Computed values

Compound & System & Method & Remark & Result \\
\hline
diamond cubic Si & silicon vacancy (VSi), net spin 1 μB at charge -1 and 0 μB at charge -2 & DD-r²SCAN & the spin is unsure; a lower electronic state was found; other motions may carry the capture; the carrier moves to other atoms on the way, and a lower barrier may exist; one vibration describes it poorly; such barriers missed their lab check, and real ones can be far lower & Marcus capture barrier (hole capture at charge -2) 0.34 eV \\
interstitial O in amorphous InGaZnO4 & at a site where it rests at charge 0 as a peroxide ion, with O bonded to Ga at 1.91 Å, Ga at 2.08 Å, and O bonded to Zn at 2.00 Å, In at 2.17 Å, Fermi level at the conduction band minimum, against ½O2 & HSE06 hybrid DFT & a learned potential made the glass; not checked against measurements, and a related check on crystals missed; a single hole may be bound too weakly; one site in one model; a lower form of another sort isn't counted & formation energy (charge -1) 0.61 eV \\
m-HfO$_{2}$ & aluminum atom occupying a hafnium lattice site adjacent to a nitrogen atom occupying an oxygen lattice site (AlHf–NO), in its lowest form at each charge & HSE06 hybrid DFT & the pair may not be bound; not checked against measurements & lowest principal value of the elastic dipole (positive if it expands the crystal) (charge -2, Fermi level at the valence band top) -12.4 eV; middle principal value of the elastic dipole (positive if it expands the crystal) (charge -2, Fermi level at the valence band top) -2.7 eV; highest principal value of the elastic dipole (positive if it expands the crystal) (charge -2, Fermi level at the valence band top) 5.2 eV \\
a-In–Ga–Zn–O with cation ratio In:Ga:Zn = 2:1:1 & O atom (bonded to 2 In and 1 Zn; to 3 In without the defect; 2.83 Å from the defect) at an O vacancy holding two H (charge 0; as two H on metals; the missing O was bonded to 4 In; nearest metals In at 1.9 Å, In at 2.4 Å, In at 2.6 Å, In at 3.5 Å and In at 3.6 Å) & LAK on r²SCAN geometries & such values missed their lab check; a learned potential made the glass; includes a lasting rearrangement of the glass & quadrupole coupling C_Q of ¹⁷O 3.81 MHz \\
the gas-phase dissociation SiCl2(SH) → SiCl2 + SH & - & CCSD(T)//ωB97X-D3(BJ) & not checked against measurements & bond dissociation energy at 0 K 1.96 eV \\
CH$_{3}$C(N)NC(CH$_{2}$)CH$_{2}$O* + O* -> CH$_{3}$C(N)NC(CH$_{2}$)CHO* + OH* on Cu (111) & - & rev-vdW-DF2 & this method missed its lab check & activation barrier from the separately adsorbed reactants 1.12 eV \\
surface reaction H$_{2}$O_ad → OH_ad + H_ad on Si-terminated MoSi$_{2}$(112) (tetragonal phase) in the presence of 14.5 coadsorbed O per nm² & 1.24 nm² cell & RPBE//rev-vdW-DF2 & not checked against measurements; the surface itself rearranges; the layer rearranges into a lower form than its reference; the layer has a lower arrangement that the search missed; may include a further rebuilding of the surface & reaction energy (each species adsorbed separately) -0.36 eV \\
a shorted capacitor of wurtzite GaN (0001) between Ni(111) electrodes & 8 cation planes thick, fcc Ni strained to fit the film, abrupt single-domain model & PBEsol on r²SCAN+rVV10 geometries & the same calculation in r2SCAN+rVV10 missed its lab check; includes any change in the interface's bonding & change in the electron barrier on polarization switching (pointing away from the electrode minus toward it) -0.48 eV \\
pristine Ru(0001) & reaction Hf(NMe2)4 → C8H23HfN4* + H* (by C-H scission; Hf(NMe2)4 = tetrakis(dimethylamido)hafnium) at a full inhibitor layer of iodoethane (bound by EtI → C2H4* + I* + ½ H2; 2.5 per nm²), less one molecule per cell,, 1.57 nm² cell & r²SCAN+rVV10 & not checked against measurements; no path to this product was searched; the inhibitors move aside, over an unknown barrier & reaction energy (from the separated reactants to the adsorbed products) -1.56 eV \\
gas-phase reaction SiH3Br → SiHBr + H2 & - & r²SCAN-D4//PBE0-D3(BJ) & not checked against measurements & reaction enthalpy at 298 K 204.5 kJ/mol \\
amorphous SiO$_{2}$ with 4.1 OH/nm² & reaction O-[C3H9Si]* + WCl5 → O-WCl4* + [C3H9Si]Cl at a full inhibitor layer of (dimethylamino)trimethylsilane (bound by SiMe3(NMe2) + H* → SiC3H9* + C2H7N; 2.8 per nm²), less one molecule per cell,, 1.45 nm² cell, gas at 10 Pa & transition-state theory on r²SCAN+rVV10 & not checked against measurements; an unconfirmed saddle; one patch of a glass that a learned potential made; the slab has a lower form; with estimated vibrations & log10 of the net rate per site in s⁻¹, ignoring competing reactions (250 °C) -9.8; log10 of the net rate per site in s⁻¹, ignoring competing reactions (400 °C) -7.7; log10 of the net rate per site in s⁻¹, ignoring competing reactions (550 °C) -6.3 \\
RP-phase Sr$_{3}$Ti$_{2}$O$_{7}$ with 4 Pb_Sr per 2 f.u. & lowest arrangement found, stress-free, space group C2/m, the ideal Ruddlesden-Popper cell's axes a ≤ b & r²SCAN+rVV10 & this method missed its lab check; functionals give different space groups & soft-mode frequency along a 136 cm-1; soft-mode frequency along b 111 cm-1; soft-mode frequency along c 77 cm-1; soft-mode share of the ionic permittivity along a 0.50; soft-mode share of the ionic permittivity along b 0.18; soft-mode share of the ionic permittivity along c 0.34 \\
elementary step MoOF* → MoF* + O* on C-covered Mo(110) with 8.9 preadsorbed C atoms per nm² & 1.12 nm² cell & optB88-vdW//rev-vdW-DF2 & the same calculation in rev-vdW-DF2 missed its lab check on clean surfaces' barriers; the layer has a lower arrangement that the search missed; the surface itself rearranges; the layer rearranges into a higher form than its reference, and a lower one may exist; may include a further rebuilding of the surface & energy of the transition state less that on the clean surface, both relative to the gas -1.29 eV \\
non-crystalline Ga$_{2}$O$_{3}$ & O vacancy holding one H (charge 0; as H on metal; the missing O was bonded to 3 Ga; nearest metals Ga at 1.7 Å, Ga at 1.8 Å, Ga at 2.4 Å, Ga at 3.0 Å and Ga at 3.2 Å) & HSE06 on r²SCAN geometries & not checked against measurements; a learned potential made the glass; this form is never the stable one in HSE06 & standard deviation of the whole ESR pattern from In, Ga and H hyperfine splittings 65.9 mT; standard deviation of the whole ESR pattern from In, Ga and H hyperfine splittings (without the nucleus that adds most) 45.8 mT; participation ratio of the spin (as a share of a cell of about 180 atoms) 0.037 \\
gaseous ZnMe(OEt) & name: ethoxo(methyl)zinc & ωB97X-D3(BJ) & - & zero-point energy 2.878 eV \\
interstitial H at the Σ9 (221)[1-10] symmetric tilt grain boundary in fluorite CoSi2 & 0.79 solute atoms per nm² & RPBE & not checked against measurements & segregation energy from the same sort of site in bulk CoSi2 (negative if bound) (most stable site) -0.63 eV \\